Simulation summary

[PBEsol] tetragonal Ca₃Ga₂O₆ (space group I4/mmm), nitrogen replacing oxygen (2-fold site), doped with 8.33% nitrogen (remark: doubtful: the moment doesn't fit the electron count, so bands are partly filled on this k-mesh): cell spin magnetic moment = 0.875 Bohr magnetons, maximum local spin moment = 0.535 Bohr magnetons
[PET-OMat-S (machine-learned potential)] monoclinic Cd₄Hg₆Se₄TeS₅ (space group Pm): Hill shear modulus = 14.91 GPa, Young's modulus (Voigt–Reuss–Hill average) = 40.16 GPa, frequency of the highest optical mode at Γ in the computed cell = 255.2 cm^-1, excess enthalpy over a mechanical mixture of R3m Cd₂Hg₃Se₂Te₃ and R3m Cd₂Hg₃Se₂S₃ = 17.12 meV per atom, ν (Hill average) = 0.347, isotropic aggregate V_P = 3.144 km s⁻¹
[LDA] cubic ScMnFe₄ (space group F4̄3m): average DOS within approximately ±0.4 eV of the Fermi level = 1.287 states/eV per atom, spin polarization around the Fermi energy = 24.46 %, maximum local spin moment = 2.818 Bohr magnetons
[PBEsol+D3(BJ)] rhombohedral Na₅H₄F (space group R3̄m), neutral sodium interstitial, periodic cell with 30 atoms (remark: doubtful): cell spin magnetic moment = 0.125 Bohr magnetons, maximum local spin moment = 0.009 Bohr magnetons
[HSE06] monoclinic CoTeBr (space group Cm), neutral bromine vacancy defect, periodic cell with 36 atoms (remark: doubtful): cell spin magnetic moment = 1 Bohr magnetons
[r2SCAN+SOC] tetragonal InAl₄N₅ (space group I4̄), (100)-oriented surface, t_film = 7.1 Å: E_vac − E_VBM = 5.94 eV
[optB86b-vdW] rhombohedral BaTl₂Cr₂O₈ (space group R3̄m): theoretical width of the largest electronic gap close to E_F = 2.539 eV, theoretical energy gap between occupied and unoccupied states = 2.539 eV
[PBEsol+D3(BJ)-ATM] trigonal UCu₂P₂ (space group P3̄m1), (112̄0)-oriented surface, t_film = 5.8 Å (remark: doubtful: it includes the strain energy of another functional's geometry): γ_surf = 1.97 J/m2
[HSE06] LuH₂Br, neutral hydrogen vacancy defect (10-fold site) in a sheet, periodic cell with 32 atoms (remark: doubtful): cell spin magnetic moment = 0.500 Bohr magnetons, maximum local spin moment = 0.056 Bohr magnetons
[PBEsol+U] monoclinic Sc₂CrF₈ (space group C2/m), (110)-oriented surface, t_film = 15.3 Å: magnetic moment = 0.36 Bohr magnetons per atom
[r2SCAN+rVV10] tetragonal NiCu₄Al₅ (space group P4/mmm), (101)-oriented surface, t_film = 5.8 Å: γ_surf = 1.91 J/m2
[PET-MAD-S 1.6 (machine-learned potential)] orthorhombic BiF₃ (space group Cmcm), (110)-oriented surface, t_film = 13.7 Å: γ_surf = 0.49 J/m2
[EAM (force field)] orthorhombic AuCu₃ (space group Pmmm), (110)-oriented surface, t_film = 8.6 Å: γ_surf = 1.33 J/m2
[MACE-MPA-0 (machine-learned potential)] hexagonal CsRbNaAs (space group P6₃mc): Hill shear modulus = 5.30 GPa, Young's modulus (Voigt–Reuss–Hill average) = 13.16 GPa, frequency of the highest optical mode at Γ in the computed cell = 133.5 cm^-1, excess enthalpy over a mechanical mixture of P63/mmc Rb₂NaAs and P63/mmc Cs₂NaAs = 7.487 meV per atom, ν (Hill average) = 0.242, isotropic aggregate V_P = 2.189 km s⁻¹
[r2SCAN] tetragonal ZrVSb (space group I4/mmm): E_form = -0.54 eV/atom
[LDA] monoclinic PbMnBr₄ (space group P2/m), sheet, number of layers: 2: magnetic moment = 0.83 Bohr magnetons per atom
[HSE06] triclinic Ta₃Si (space group P1), niobium replacing tantalum (4-fold site), substitution level 1/24 (remark: doubtful: it includes the strain energy of another functional's geometry): energy of substitution = -0.05 eV
[HSE06] ScInN2 (space group C2/c), neutral N interstitial, 32-atom cell, from the pure elements (remark: doubtful: it includes the strain energy of another functional's geometry): formation energy = 3.86 eV
[HSE06] rock-salt SnSe (space group Fm-3m): theoretical energy gap between occupied and unoccupied states = 0.060 eV
[HSE06] tetragonal IrRhCoAl₃ (space group P4mm): average DOS within approximately ±0.2 eV of the Fermi level = 0.209 states/eV per atom, spin polarization around the Fermi energy = 33.27 %, maximum local spin moment = 1.261 Bohr magnetons
[rSCAN] tetragonal AlB₂As₃ (space group I4̄m2), (100)-oriented surface, t_film = 3.5 Å: electron affinity = 4.00 eV
[MS0] trigonal V₃MnGa₂C₂ (space group P3m1): average DOS within approximately ±0.4 eV of the Fermi level = 0.459 states/eV per atom, spin polarization around the Fermi energy = -22.26 %, maximum local spin moment = 2.748 Bohr magnetons
[LDA] rhombohedral In₄Al₃P₇ (space group R3m), neutral aluminum vacancy defect (site 2 of 3), periodic cell with 42 atoms (remark: doubtful: a label or description may not fit the structure that was computed): theoretical energy gap between occupied and unoccupied states = 0.000 eV
[HISS] inverse Heusler Fe₂CoAl, (110)-oriented surface, t_film = 8.0 Å (remark: doubtful: the cells may be in different spin or electronic states, so their differences needn't come from the stated change): magnetic moment = 1.77 Bohr magnetons per atom